| compound | symmetry | system | method | remark | result | experiment |
|---|---|---|---|---|---|---|
| alpha-Ta2C | P-3m1 | +2.4% shear strain between [11-20] and [1-100] | DFT (PBEsol) | - | lowest zone-center optical phonon frequency (negative if imaginary) 123.7 1/cm | - |
| Nb$_{4}$B$_{2}$SnTe | P-6m2, no. 187 | +2.4% strain applied along the [11-20] axis | DFT (PBEsol) | - | calculated band gap 0.00 eV | - |
| Au3Ag2 | C2/m | +2.4% biaxial strain in the (001) plane | DFT-LDA | - | DOS near E$_{F}$ (about ±0.2 eV) 0.259 states/eV per atom | - |
| Zn$_{2}$RbBO$_{3}$Cl$_{2}$ | R32, no. 155 | at p = 3 GPa | DFT (r2SCAN) | - | volumetric strain -9.413 % | - |
| SnTaZrS$_{6}$ | P3m1, no. 156 | - | vdW-DF-cx | doubtful: it includes the strain energy of another functional's geometry | formation energy per atom -1.11 eV per atom | - |
| AlBAs$_{2}$ | P-4m2, no. 115 | -2% equibiaxial strain in (100) | DFT (PBEsol) | - | strain energy E$_{s}$ 10.31 meV atom⁻¹; average in-plane stress (tensile positive) -4.657 GPa | - |
| Al$_{2}$Co$_{2}$Si | P-3m1, no. 164 | - | MACE-MPA-0 (machine-learned potential) | - | lowest zone-center optical phonon frequency (negative if imaginary) 198.5 1/cm | - |
| In$_{2}$Te | P-3m1, no. 164 | - | DFT (r2SCAN) | - | lattice parameter along the a axis 4.457 Å; c 5.470 Å; crystallographic density D$_{x}$ 6.303 g cm⁻³; mean distance to the closest neighbouring atom 3.134 Å | In2Te (phase not stated): density 6.47 g/cm³ |
| AlAu$_{2}$Cd | P4/mmm, no. 123 | - | DFT (r2SCAN) | - | crystallographic density D$_{x}$ 12.73 g cm⁻³; mean distance to the closest neighbouring atom 2.770 Å; lattice parameter along the a axis 3.159 Å; c 6.970 Å; avg. NN distance at the Cd site (14 neighbors) 3.101 Å | - |
| AlGaMgSeSTe$_{2}$ | P1, no. 1 | - | DSH | - | calculated band gap 3.06 eV | - |
| GaInSe$_{2}$ | P3m1, no. 156 | at p = 1.5 GPa | rVV10 | without LO-TO splitting | highest-frequency Γ mode without LO–TO splitting 257 1/cm | - |
| SnScIO$_{6}$ | P312, no. 149 | - | MACE-MPA-0 (machine-learned potential) | - | lowest zone-center optical phonon frequency (negative if imaginary) 67.79 1/cm | - |
| AuKRbAs | Amm2, no. 38 | - | WC | - | electron effective mass m* 0.32 mₑ | - |
| zirconium monotelluride | Fm-3m, no. 225 | - | DFT (PBEsol) | - | K$_{0}$ 96 GPa | - |
| InB3P2Sb2 | P-4m2 | - | hybrid DFT (HSE06) | - | lowest zone-center optical phonon frequency (negative if imaginary) 78.04 1/cm | - |
| Heusler VGaFe$_{2}$ | - | - | DFT (PBEsol) | - | DOS near E$_{F}$ (about ±0.4 eV) 0.438 states/eV per atom; highest Gamma-point phonon wavenumber of the calculated cell 318.3 1/cm | - |
| Al$_{4}$CuTi | I4/mmm, no. 139 | - | DFT-LDA | - | volume 17.8 A^3/atom | - |
| HfNb3Ga2N2 | P3m1 | - | SevenNet-0 (machine-learned potential) | - | lowest zone-center optical phonon frequency (negative if imaginary) 47.74 1/cm | - |
| Au$_{4}$NiMg$_{2}$ | I4/mmm, no. 139 | - | DFT (r2SCAN) | - | room-temperature resistivity 17.0 μΩ·cm | - |
| AgSr$_{2}$LiO$_{4}$ | P4/mmm, no. 123 | +3% strain applied along the [001] axis | MACE-MPA-0+D3(BJ) (machine-learned potential) | - | strain energy E$_{s}$ 5.978 meV atom⁻¹; σ$_{uniaxial}$ (tensile > 0) 4.536 GPa | - |
| β-WB | Cmcm | - | optB88-vdW | - | lowest zone-center optical phonon frequency (negative if imaginary) 142.3 1/cm | - |
| TaCa$_{2}$CsO$_{5}$ | Immm, no. 71 | - | CAM-B3LYP | - | volume 15.1 A^3/atom | - |
| Mg$_{2}$SrSe$_{3}$ | Immm, no. 71 | at the lattice parameters of CaMg$_{2}$Se$_{3}$ | DFT (r2SCAN) | without LO-TO splitting | highest-frequency Γ mode without LO–TO splitting 264 1/cm | - |
| AuPt$_{3}$ | P-6m2, no. 187 | - | DFT (r2SCAN) | - | room-temperature resistivity 16.4 μΩ·cm | - |
| Al$_{3}$PAsSb | Imm2, no. 44 | - | sX-LDA | - | calculated direct gap E$_{g}$,dir 1.458 eV | - |
| In$_{2}$Li$_{2}$Se$_{3}$Te | C2, no. 5 | - | SCAN | - | calculated direct gap E$_{g}$,dir 1.866 eV | - |
| Zr$_{2}$ScSi | I-4m2, no. 119 | at the lattice parameters of ScZr$_{2}$Al | hybrid DFT (HSE06) | - | DOS near E$_{F}$ (about ±0.2 eV) 0.887 states/eV per atom; average Fermi velocity 2.822 10⁵ m/s | - |
| Rb<sub>2</sub>KInBr<sub>4</sub> | P2/m | +2% uniaxial strain along [001], other dimensions held | hybrid DFT (HSE06) | - | calculated band gap 3.93 eV | - |
| PtK$_{2}$SeS | C2/c, no. 15 | - | rev-vdW-DF2 | - | electron effective mass m* 0.54 mₑ | - |
| Al$_{5}$NiY | P4/mmm, no. 123 | - | PBEsol+DMFT | - | long-time d-shell moment in the paramagnet (maximum over sites) 0.037 μ_B; largest instantaneous d-shell moment m$_{inst}$ 0.962 μ_B; quasiparticle mass enhancement factor m*/m$_{b}$ 1.029 | - |
| Hg$_{4}$SSe$_{2}$Te | R3m, no. 160 | - | DFT (r2SCAN) | - | volume 30.1 A^3/atom | - |
| Ga$_{3}$Ca$_{3}$Ge$_{2}$SbO$_{14}$ | P321, no. 150 | at the lattice parameters of Sr$_{3}$Ga$_{3}$Ge$_{2}$SbO$_{14}$ | DD-r2SCANH+SOC | - | calculated direct gap E$_{g}$,dir 6.505 eV | - |